DFT results

When strontium tungstate (P4/nbm) is calculated with r²SCAN, the net magnetization is 0.00 μB/atom. When Pt2B (P-3m1) is calculated with r2SCAN+rVV10, the net magnetization is 0.00 μB/atom. When BaLaZr3Os2SnS (I4/mmm) is calculated with r²SCAN (remark: the magnetic order is undecided), the net magnetization is 0.00 μB/atom. We ran r²SCAN on La5Ti2O12 (C2/m) (remark: the magnetic order is undecided) and found that its net magnetization is 0.05 μB/atom. We ran r²SCAN on MnCo10Al9 (P1) and found that its net magnetization is 0.00 μB/atom. We ran r2SCAN+rVV10 on HgInGaSnP4 (I-4) and found that its net magnetization is 0.00 μB/atom. We ran r2SCAN+rVV10 on Ca4As2O (Pnma) and found that its net magnetization is 0.00 μB/atom. We ran r²SCAN on Cu6Au3Be2Zn4 (C2/m) and found that its net magnetization is 0.00 μB/atom. When CaPb2O2Br2 (C2/m) is calculated with r2SCAN+rVV10, the net magnetization is 0.00 μB/atom. We ran r2SCAN+U on La4Cu3WO12 (P2_1/c) and found that its net magnetization is 0.00 μB/atom. When AgCuSb2S4 (Pmc2_1) is calculated with r2SCAN+D4, the net magnetization is 0.00 μB/atom. We ran r²SCAN on BaTi2AlO (P4/nmm) (remark: the magnetic order is undecided) and found that its net magnetization is 0.00 μB/atom. We ran r²SCAN on YZr2V3N3 (Pmm2) and found that its net magnetization is 0.00 μB/atom. We ran r²SCAN on CsGdF4 (Cmcm) (remark: the magnetic order is undecided) and found that its net magnetization is 0.00 μB/atom. When Ag2Ru2O7 (Fd-3m) is calculated with r2SCAN+U, the net magnetization is 0.36 μB/atom. When MgSnO3 (R3c) is calculated with r²SCAN, the net magnetization is 0.00 μB/atom.